Simulation summary

When hexagonal Ga<sub>2</sub>Mo (P6<sub>2</sub>22, hexagonal) is calculated with DFT-HSE06, the mean atomic volume is 15.2 A^3/atom.
We ran DFT-HSE06 on monoclinic GaBeAgTe<sub>3</sub> (Cc, monoclinic) and found that its theoretical energy band gap is 1.82 eV.
We ran DFT-r2SCAN on tetragonal Cu<sub>4</sub>Nb<sub>5</sub>Si<sub>4</sub> (I4/m, tetragonal) and found that its theoretical density is 7.42 g/cm3, its signed distance to the hull of all other phases (positive above) is -13 meV/atom, its atomization energy per atom is 5.65 eV per atom and its density of states at the Fermi energy is 0.28 per eV per atom.
We ran r2SCAN+rVV10 on NbTe4 (P4/mcc) and found that its theoretical density is 6.80 g/cm3, its signed distance to the hull of all other phases (positive above) is 18 meV/atom, its atomization energy per atom is 3.72 eV per atom and its density of states at the Fermi energy is 0.29 per eV per atom.